Simulation summary

At the r2SCAN with HSE06 band edges level, vanadium substituting for Ca in cubic calcium fluoride shows a zero phonon line (hole capture at charge 0) of 5.64 eV, a relaxation energy (hole capture at charge 0) of 2.04 eV, a mean phonon energy (hole capture at charge 0) of 42 meV, a lower bound on the Huang Rhys factor (hole capture at charge 0) of 48.2, a classical barrier to nonradiative capture (hole capture at charge 0) of 1.60 eV and an emission peak if radiative (hole capture at charge 0) of 3.61 eV. According to r2SCAN+rVV10, sulfur trioxide in P2₁/c, No. 14 (T = 300 K) has a median lifetime (heat carriers along the best direction) of 1.6 ps. According to r2SCAN + spin-orbit coupling, LaRh₂Cu₄ in I4/mmm, No. 139 has a magnetic anisotropy energy of -1.8 meV per magnetic atom. According to r²SCAN, the TiCo₂/4H-SiC (0001̄) interface has an interface energy of 1.27 J/m². At the r2SCAN+rVV10 and r2SCAN level, thulium oxyiodide in P4/nmm, No. 129 shows a hole polaron mass of 1.8 m_e. According to r²SCAN, gold-197 Mössbauer spectra of Sc₆AuSb₂ in P6̄2m, No. 189 has a quadrupole splitting (Au) of 1.25 mm/s, a field gradient Vzz (Au) of 11.8 ×10²¹ V/m² and a field gradient's asymmetry (Au) of 0.00. At the r2SCAN with HSE06 band edges level, vanadium substituting for Zn in zincite (zinc oxide) (remark: further charges may be stable) shows a transition level above valence band (+3/+2) of 1.15 eV and a transition level below conduction band (+2/+1) of 0.81 eV. According to r²SCAN, TaMoPt₂ in I4/mmm, No. 139 has a quadrupole coupling size (Mo) of 0.131 MHz, a highest NQR line (Mo) of 0.039 MHz, a field gradient Vzz (Pt) of -13.0 ×10²¹ V/m² and a field gradient's asymmetry (Pt) of 0.00.